| compound | case | theory | remark | ground-state partial charge on C from Bader analysis [e] | Bader charge of C with the core hole (hole charge included) [e] | Bader electron gain ΔN of the adsorbate in response to core ionization (overestimates the transferred charge) |
|---|---|---|---|---|---|---|
| dried non-crystalline SiO2 with strained, surface-exposed Si and free OH at an areal density of 1.4 nm⁻² | C atom (bonded to 3 H and Hf) of intact adsorbed Hf(MeCp)2Me(OMe), surface coverage 0.69 nm⁻² | r2SCAN on r2SCAN+rVV10 geometries | one small patch, and a learned potential made the glass; the surface is metastable, as it has a lower form | -0.35 | -1.17 | 0.09 |
| Ru(0001) (clean surface) | C atom (bonded to H, 2 C and Ru, and to Ru of the surface; one of 2 alike) of intact adsorbed RuCp2, surface coverage 0.99 nm⁻² | r2SCAN on r2SCAN+rVV10 geometries | partly dissociated, with a bond stretched by over 18%; at best metastable, as a reacted form is lower | -0.22 | -1.12 | 0.90 |